Formula	Space group	Case	Method	Remark	Result
Co$_{4}$LiGaGe$_{2}$	P4/mmm, No. 123	1:1 superlattice	PBEsol+SOC	-	density of states within about 0.4 eV of the Fermi energy 0.603 states/eV per atom
ScTaN$_{2}$	R3m, No. 160	-	TPSS	-	density of states within about 0.4 eV of the Fermi energy 0.093 states/eV per atom
Ti$_{6}$NiPt	F4$_{1}$32, No. 210	2:2 superlattice	DFT-r2SCAN	-	density of states within about 0.4 eV of the Fermi energy 1.219 states/eV per atom
ordered Zr$_{0.5}$Ti$_{0.5}$Se$_{0.5}$Te$_{1.5}$	Pm, No. 6	-	HSE06+D3(BJ)	-	density of states within about 0.4 eV of the Fermi energy 0.222 states/eV per atom
In2AlGaN2As2	Pm	1 + 1 superlattice	DFT-PBEsol	-	density of states within about 0.4 eV of the Fermi energy 0.105 states/eV per atom
Fe2C	Pnnm	-	DFT-PBEsol	-	density of states within about 0.4 eV of the Fermi energy 0.842 states/eV per atom; spin polarization near the Fermi level -50.43 %; max. atomic spin moment m$_{s}$ 1.496 μB
ScCoBC	Pmm2, No. 25	3:3 superlattice	DFT-r2SCAN	-	density of states within about 0.4 eV of the Fermi energy 0.509 states/eV per atom
MoWB	P4/mbm, No. 127	1:1 superlattice	rMGGAC	-	density of states within about 0.4 eV of the Fermi energy 0.537 states/eV per atom
VS2	P-3m1	-	MS1	-	density of states within about 0.4 eV of the Fermi energy 0.585 states/eV per atom
ordered Hf$_{0.25}$Zr$_{0.25}$Ti$_{0.5}$Te$_{2}$	P2$_{1}$/m, No. 11	2:2 superlattice	rev-vdW-DF2	doubtful: the k-mesh, or the interpolation on it, may be too coarse	density of states within about 0.4 eV of the Fermi energy 0.460 states/eV per atom
Zr$_{2}$PdAuGa$_{2}$	P-6m2, No. 187	1:1 superlattice	mBEEF	-	density of states within about 0.4 eV of the Fermi energy 0.577 states/eV per atom
Ta$_{3}$Sb	Pm-3n, No. 223	-	DFT-PBEsol	-	density of states within about 0.4 eV of the Fermi energy 0.534 states/eV per atom
B2 MgY	Pm-3m	-	TM	-	density of states within about 0.4 eV of the Fermi energy 1.054 states/eV per atom
CoIn$_{2}$	P4/mmm, No. 123	-	DFT-PBEsol	-	density of states within about 0.4 eV of the Fermi energy 0.667 states/eV per atom
RhPb$_{2}$	Cmce, No. 64	-	SCAN	-	density of states within about 0.4 eV of the Fermi energy 0.468 states/eV per atom
Ta$_{3}$Ti$_{3}$WIr$_{5}$	Cmmm, No. 65	2:2 superlattice	BEEF-vdW	-	density of states within about 0.4 eV of the Fermi energy 0.761 states/eV per atom
Ru2Si	Pnma	-	DFT (LDA)	-	density of states within about 0.4 eV of the Fermi energy 0.801 states/eV per atom
Sc$_{4}$SbAsS$_{2}$	R-3m, No. 166	1:1 superlattice	DFT-HSE06	-	density of states within about 0.4 eV of the Fermi energy 0.338 states/eV per atom
LaAgIn$_{3}$	I4mm, No. 107	-	DFT-HSE06	-	density of states within about 0.4 eV of the Fermi energy 0.250 states/eV per atom; frequency of the highest optical mode at Γ in the computed cell 191.6 cm⁻¹
WIr$_{2}$Pt$_{2}$	P4/m, No. 83	1:1 superlattice	rSCAN	-	density of states within about 0.4 eV of the Fermi energy 0.949 states/eV per atom
NbNi$_{2}$	Fd-3m, No. 227	-	TM	-	density of states within about 0.4 eV of the Fermi energy 1.419 states/eV per atom
ordered NbAl$_{0.5}$Ga$_{0.5}$	I-4m2, No. 119	1:1 superlattice	DFT-PBEsol	-	density of states within about 0.4 eV of the Fermi energy 0.349 states/eV per atom
BaSrHgSn	P4/mmm, No. 123	2:2 superlattice	DFT-PBEsol	-	density of states within about 0.4 eV of the Fermi energy 0.549 states/eV per atom
V$_{2}$Ru$_{4}$ZnSi	P4/nmm, No. 129	2:2 superlattice	AM05	-	density of states within about 0.4 eV of the Fermi energy 0.341 states/eV per atom